Calculated properties

Crystal  Space group  System  Method  Result  expt.
Ba4Mg2RhCu  P-6m2  -  DFT-r2SCAN  unit cell dimension a 4.659 angstrom; cell length c 17.53 angstrom  -
Y3ScO  Pm-3m  -  DFT-r2SCAN  unit cell dimension a 4.875 angstrom  -
Cr2WMoC4  Pmm2  Co substituting for Cr (site 2 of 2), 1 in 8  DFT-r2SCAN  unit cell dimension a 2.737 angstrom; b-axis length 2.821 angstrom; cell length c 9.684 angstrom; mean dopant-site bond length (CN = 6) 2.122 angstrom; atomic volume change ΔΩ/Ω_0 -0.063 %  -
Ni4Cu3Al7  Amm2  germanium substituting for aluminum (site 2 of 7), dopant: Ge, 7.14%  DFT-r2SCAN  unit cell dimension a 2.942 angstrom; b-axis length 4.083 angstrom; cell length c 28.52 angstrom; mean dopant-site bond length (CN = 8) 2.489 angstrom; atomic volume change ΔΩ/Ω_0 0.402 %  -
Ti6C3O2  C2/m  -  DFT-r2SCAN  unit cell dimension a 5.273 angstrom; b-axis length 9.120 angstrom; cell length c 5.254 angstrom; theoretical density 4.955 g/cm3; average distance from each atom to its closest neighbor 2.081 angstrom; conventional-cell β 109.5 degrees  -
Ba5Co5O14  P-3m1  sulfur substituting for oxygen (site 1 of 3), sublattice concentration 1/14  DFT-r2SCAN  unit cell dimension a 5.655 angstrom; cell length c 12.27 angstrom; ⟨d_NN⟩ at the dopant site 2.104 angstrom; atomic volume change ΔΩ/Ω_0 3.758 %  -
chalcopyrite CuGaSe2  I-42d  -  DFT-r2SCAN  unit cell dimension a 5.608 angstrom; cell length c 11.10 angstrom  a = 5.6 Å (chalcopyrite, X-ray diffraction)
RhIrB2O6  R-3  lead substituting for iridium, sublattice concentration 1/4  DFT-r2SCAN  unit cell dimension a 4.711 angstrom; cell length c 14.85 angstrom; mean dopant-site bond length (CN = 6) 2.295 angstrom; atomic volume change ΔΩ/Ω_0 4.302 %  -
CdHg2Zn3Te6  Pm  -  DFT-r2SCAN  unit cell dimension a 7.784 angstrom; b-axis length 4.470 angstrom; cell length c 10.98 angstrom  -
Na2Mn3Cl8  R-3m  selenium substituting for chlorine (3-fold site), sublattice concentration 1/16  DFT-r2SCAN  unit cell dimension a 7.375 angstrom; cell length c 19.68 angstrom; mean dopant-site bond length (CN = 3) 2.540 angstrom; atomic volume change ΔΩ/Ω_0 -0.439 %  -
SnSb3Te6  -  sheet  DFT-r2SCAN  unit cell dimension a 4.258 angstrom; b-axis length 7.443 angstrom; vertical distance between the top and bottom atoms 7.395 angstrom  -
Ti2Fe3Sb2  R3m  arsenic substituting for antimony (13-fold site), sublattice concentration 1/8  DFT-r2SCAN  unit cell dimension a 4.161 angstrom; cell length c 20.32 angstrom; mean dopant-site bond length (CN = 13) 2.691 angstrom; atomic volume change ΔΩ/Ω_0 -1.575 %  -